Simulation summary

We ran B3LYP-D4/C-PCM on the first intermediate in the aqueous cleavage of the Si-O bond of Si(OH)2F-OSi(OH)3 (a cluster model of SiO2) by HF2⁻ with NH4⁺ (3 further explicit waters, etchant at 1 mol/L, its parts already together, associative path; at this point: adduct) and found that its interatomic distance r(Si-O) for the bond to the departing group is 1.652 Å. We ran B3LYP-D4/C-PCM on the second intermediate in the aqueous cleavage of the Si-O bond of SiF3-OSi(OH)F2 (a cluster model of SiO2) by OH⁻ (3 further explicit waters, etchant at 1 mol/L, associative path; at this point: adduct) and found that its interatomic distance r(Si-O) for the bond to the departing group is 1.665 Å. We ran B3LYP-D4/C-PCM on the second intermediate in the aqueous cleavage of the Si-O bond of SiF3-OSi(NH2)3 (a cluster model of silicon oxynitride) by HF2⁻ (3 further explicit waters, etchant at 1 mol/L, associative path; at this point: adduct) and found that its interatomic distance r(Si-O) for the bond to the departing group is 1.787 Å. We ran ωB97X-D3(BJ) on gaseous SiOF2⁺ (doublet, cation of: difluorooxosilicon) and found that its r(Si-O) is 1.615 Å, its centre-to-ligand Si–F distance is 1.525 Å, its F-Si-F bond angle is 122 ° and its F-Si-O bond angle is 119 °. We ran B3LYP-D4/C-PCM on the second intermediate in the aqueous cleavage of the Si-O bond of SiF3-OSiH3 (a cluster model of SiO2) by NH2O⁻ (3 further explicit waters, etchant at 1 mol/L, associative path; at this point: adduct) and found that its interatomic distance r(Si-O) for the bond to the departing group is 1.706 Å, its new Si–N bond length is 2.041 Å and its ∠(new bond, bond to LG) is 176 °. When the transition state in the aqueous cleavage of the Si-O bond of Si(CH3)3-OSi(OH)3 (a cluster model of a silylated oxide or low-k film) by HF2⁻ with NH4⁺ (3 further explicit waters, etchant at 1 mol/L, its parts already together, direct path with no adduct; at this point: Si-F forms, Si-O breaks and H transfer) is calculated with B3LYP-D4/C-PCM, the interatomic distance r(Si-O) for the bond to the departing group is 2.025 Å, the absolute value of the imaginary frequency is 197 cm-1, the forming Si–F bond distance is 1.873 Å and the angle between the forming bond and the leaving-group bond is 177 °. When the first intermediate in the aqueous cleavage of the Si-O bond of Si(OH)3-OAl(OH)2(H2O) (a cluster model of a silicate of Al) by acid hydrolysis with H3O⁺ (3 further explicit waters, etchant at 1 mol/L, associative path; at this point: adduct) is calculated with B3LYP-D4/C-PCM, the interatomic distance r(Si-O) for the bond to the departing group is 1.775 Å. We ran B3LYP-D4/C-PCM on the third intermediate in the aqueous cleavage of the Si-O bond of Si(OH)F2-OSiH3 (a cluster model of SiO2) by F⁻ (3 further explicit waters, etchant at 1 mol/L, associative path; at this point: adduct) and found that its interatomic distance r(Si-O) for the bond to the departing group is 2.022 Å. We ran B3LYP-D4/C-PCM on the intermediate in the aqueous cleavage of the Si-O bond of Si(OH)3-OSi(OH)3 (a cluster model of SiO2) by acid hydrolysis with H3O⁺ (no further explicit waters, etchant at 1 mol/L, associative path; at this point: adduct) and found that its interatomic distance r(Si-O) for the bond to the departing group is 1.925 Å. We ran B3LYP-D4/C-PCM on the intermediate in the aqueous cleavage of the Si-O bond of Si(OH)2F-OSiH3 (a cluster model of SiO2) by acid hydrolysis with H3O⁺ (no further explicit waters, etchant at 1 mol/L, associative path; at this point: adduct) and found that its interatomic distance r(Si-O) for the bond to the departing group is 1.872 Å. When the intermediate in the aqueous cleavage of the Si-O bond of Si(OSiH3)3-OH (a cluster model of SiO2) by OH⁻ (3 further explicit waters, etchant at 1 mol/L, associative path; at this point: adduct) is calculated with B3LYP-D4/C-PCM, the interatomic distance r(Si-O) for the bond to the departing group is 1.698 Å. We ran B3LYP-D4/C-PCM on the third transition state in the aqueous cleavage of the Si-O bond of Si(OH)3-OSiH3 (a cluster model of SiO2) by HF with H3O⁺ (3 further explicit waters, etchant at 1 mol/L, its parts already together, associative path; at this point: Si-O breaks) and found that its interatomic distance r(Si-O) for the bond to the departing group is 2.279 Å and its absolute value of the imaginary frequency is 139 cm-1. We ran B3LYP-D4/C-PCM on the fourth transition state in the aqueous cleavage of the Si-O bond of SiF3-OSiH3 (a cluster model of SiO2) by HF with HCl (3 further explicit waters, etchant at 1 mol/L, its parts already together, associative path; at this point: Si-O breaks and H transfer) and found that its interatomic distance r(Si-O) for the bond to the departing group is 3.356 Å and its absolute value of the imaginary frequency is 56 cm-1. We ran B3LYP-D4/C-PCM on the first transition state in the aqueous cleavage of the Si-O bond of Si(OPO(OH)2)(OSiH3)2-OSiH3 (a cluster model of SiO2) by OH⁻ (3 further explicit waters, etchant at 1 mol/L, associative path; at this point: Si-O forms and H transfer) and found that its interatomic distance r(Si-O) for the bond to the departing group is 1.746 Å, its absolute value of the imaginary frequency is 718 cm-1, its forming Si–O bond distance is 1.870 Å and its angle between the forming bond and the leaving-group bond is 179 °. We ran B3LYP-D4/C-PCM on the reaction intermediate for Si–O bond cleavage by OH⁻ in the SiO2 cluster model Si(OH)2F-OSi(OH)3 in aqueous solution (6 further explicit waters, etchant at 1 mol/L, associative path; at this point: adduct) and found that its interatomic distance r(Si-O) for the bond to the departing group is 1.707 Å. When intermediate IM2 in the attack of H3PO4 on Si(OSiH3)F2-OSiH3 (a molecular model of SiO2) leading to Si–O cleavage in water (3 further explicit waters, etchant at 1 mol/L, associative path; at this point: adduct) is calculated with B3LYP-D4/C-PCM, the interatomic distance r(Si-O) for the bond to the departing group is 1.888 Å. We ran B3LYP-D4/C-PCM on TS2 for Si–O bond cleavage in SiF3-OSi(OH)F2 (SiO2 cluster model) by aqueous HF2⁻ (3 further explicit waters, etchant at 1 mol/L, associative path; at this point: Si-F forms and H transfer) and found that its interatomic distance r(Si-O) for the bond to the departing group is 1.689 Å, its absolute value of the imaginary frequency is 47 cm-1, its forming Si–F bond distance is 2.679 Å and its angle between the forming bond and the leaving-group bond is 78 °. We ran B3LYP-D4/C-PCM on the second transition state in the aqueous cleavage of the Si-O bond of Si(OH)3-OB(OH)2 (a cluster model of borosilicate glass) by HF (3 further explicit waters, etchant at 1 mol/L, associative path; at this point: H transfer) and found that its interatomic distance r(Si-O) for the bond to the departing group is 1.840 Å and its absolute value of the imaginary frequency is 545 cm-1. We ran ωB97X-D3(BJ) on the product complex of the gas-phase silylation Cu(acac)2 + Si2H6 → Cu(SiH3)(acac) + SiH3OC(CH3)(CHC(CH3)(O)) (doublet; acac: acetylacetonate) and found that its distance between the Si and O atoms that become bonded in the reaction is 1.70 Å and its Mayer bond order of the Si–O bond formed in the reaction is 1.01. We ran B3LYP-D4/C-PCM on the second transition state in the aqueous cleavage of the Si-O bond of SiF3-OAs(OH)2 (a cluster model of arsenic-doped oxide) by OH⁻ (3 further explicit waters, etchant at 1 mol/L, associative path; at this point: Si-O forms) and found that its interatomic distance r(Si-O) for the bond to the departing group is 1.716 Å, its absolute value of the imaginary frequency is 56 cm-1, its forming Si–O bond distance is 2.984 Å and its angle between the forming bond and the leaving-group bond is 81 °. When the third intermediate in the aqueous cleavage of the Si-O bond of SiF3-OB(OH)3⁻ (a cluster model of borosilicate glass) by HF with H3O⁺ (3 further explicit waters, etchant at 1 mol/L, its parts already together, associative path; at this point: adduct) is calculated with B3LYP-D4/C-PCM, the interatomic distance r(Si-O) for the bond to the departing group is 1.876 Å. We ran B3LYP-D4/C-PCM on the second intermediate in the aqueous cleavage of the Si-O bond of Si(OSiH3)2F-OSiH3 (a cluster model of SiO2) by water (helped by ethylenediamine) (3 further explicit waters, etchant at 1 mol/L, associative path; at this point: adduct) and found that its interatomic distance r(Si-O) for the bond to the departing group is 1.800 Å. We ran ωB97X-D3(BJ) on the gas-phase reaction SiCl3(CH2CH2CH3) + SiF(OH)(OSiH3)2 → SiCl2(CH2CH2CH3)(OSiF(OSiH3)2) + HCl (second reactant: a molecular model of a silanol beside a fluoride; surface modeled: silica) and found that its length of the new silicon–oxygen bond in the first reaction product is 1.62 Å, its Mayer bond order of the new Si-O bond in the first product is 1.20, its q_Hirshfeld(Si) at the reaction site in the first product is 0.44 e, its H–Cl internuclear separation for the new bond in the second-listed product is 1.28 Å and its Mayer bond order of the second product's new hydrogen–chlorine bond is 0.99. When the third transition state in the aqueous cleavage of the Si-O bond of Si(OH)3-OAl(OH)3⁻ (a cluster model of a silicate of Al) by water (helped by H3PO4) (3 further explicit waters, etchant at 1 mol/L, associative path; at this point: Si-O breaks) is calculated with B3LYP-D4/C-PCM, the interatomic distance r(Si-O) for the bond to the departing group is 2.244 Å and the absolute value of the imaginary frequency is 148 cm-1.